Calculated properties

* W3MoS4Se4 in Pm, +1.5% strain along the [010] axis, no transverse cell relaxation: DFT (PBE) (remark: doubtful) mean electron effective mass 0.68 m_e
* Cd5S3Se2 in Cm, (001) biaxial strain, ε = -1.5%: r2SCAN meta-GGA mean electron effective mass 0.12 m_e
* CaTiO3 in P4mm, in the PbTiO3 lattice: PBE+SOC mean electron effective mass 0.68 m_e
* Ga3In2P5 in R3m: DFT (PBE) mean electron effective mass 0.07 m_e
* B4N3P in P-6m2: WC (remark: doubtful: the gap is so narrow that the bands may be inverted) mean electron effective mass 0.06 m_e
* Sr2ZrSnO6 in Amm2: DFT (PBEsol) mean electron effective mass 0.32 m_e
* SrCaHf2O6 in Fm-3m, in the SrCaTi2O6 lattice: DFT (PBEsol) mean electron effective mass 0.42 m_e
* zinc-blende AlP in F-43m, in the GaP lattice: PW91 mean electron effective mass 0.33 m_e
* ScTaO4 in P-4m2, external pressure of 2.5 GPa: DFT (PBEsol) (remark: doubtful) mean electron effective mass 0.64 m_e
* HfGeO4 in I41/a: DFT (PBEsol) mean electron effective mass 0.73 m_e
* Mg2ZrTiO6 in I4mm: DFT-LDA mean electron effective mass 0.51 m_e
* Bi2InGaO6 in P-6m2: WC mean electron effective mass 0.39 m_e
* CsHgAs3O6 in R3, (0001) biaxial strain, ε = +1%: r2SCAN meta-GGA mean electron effective mass 1.09 m_e
* GaB5N3P3 in P-6m2: DFT-LDA mean electron effective mass 0.32 m_e
* GaAl3P3As in R3m, +3% strain along the [0001] axis, no transverse cell relaxation: DFT (PBEsol) mean electron effective mass 0.33 m_e
* InGa2Al2As5 in Cm, (001) biaxial strain, ε = -1%: DFT (PBE) mean electron effective mass 0.05 m_e
* CaCuF3 in P2/m: DFT (PBE) mean electron effective mass 1.00 m_e
* RbAgO in I4/mmm: DFT (PBEsol) mean electron effective mass 0.50 m_e
* α-quartz BeF2 in P3121, +0.75% shear strain between [11-20] and [0001]: DFT (PBE) mean electron effective mass 0.67 m_e
* Si5GeN8 in Pm, +3% biaxial strain in the (001) plane: GFN1-xTB (tight binding) mean electron effective mass 1.04 m_e
* SnSiO4 in F-43m: mBJ mean electron effective mass 0.54 m_e
* Y2Si3O9 in P63/mcm, in the La2Si3O9 lattice: DFT-LDA mean electron effective mass 0.58 m_e
* wurtz-stannite Li2CdSnS4, ε_biax = +3% in the (010) plane, all other strains zero: DFT (PBEsol) mean electron effective mass 0.25 m_e
* TiSiC2 in R3m, (0001) biaxial strain, ε = -2%: DFT (PBEsol) (remark: doubtful) mean electron effective mass 0.70 m_e
* In2O3 in P3121, +1% biaxial strain in the (11-20) plane, other dimensions held: RPBE mean electron effective mass 0.13 m_e; vs experiment: unstrained In2O3 (cubic, Ia-3): electron mass 0.3 m_e
* PbCaSn2O6 in P4/mmm: r2SCAN meta-GGA mean electron effective mass 0.27 m_e
* rock-salt AgBr in Fm-3m, +0.5% biaxial strain in the (111) plane: DFT (PBEsol) mean electron effective mass 0.18 m_e; vs experiment: unstrained AgBr (Fm-3m): electron mass 0.29 m_e
* beta-Si3N4 in P63/m: GFN1-xTB (tight binding) mean electron effective mass 1.26 m_e; vs experiment: Si3N4 (amorphous): electron mass 0.5 m_e (film, approximate value)
* ZnTe in P63mc, [11-20] axis strained uniaxially by -0.75%: DFT (PBEsol) mean electron effective mass 0.09 m_e; vs experiment: unstrained ZnTe (cubic (Td), F-43m): electron mass 0.12 m_e (single crystal)
* Ba4HfZrTi2O12 in Amm2, (100) biaxial strain, ε = +2%: r2SCAN meta-GGA mean electron effective mass 0.91 m_e
* rutile TiO2 in P42/mnm: GFN1-xTB (tight binding) mean electron effective mass 1.15 m_e; vs experiment: TiO2 (anatase, I41/amd): electron mass 1 m_e (approximate)
* TiBiLa2O6 in R3: DFT (PBEsol) mean electron effective mass 4.70 m_e